Simulation summary

ScNbSe4 in P-6m2 | PBE+D3(BJ) | cell volume per atom: 22.3 Å³ per atom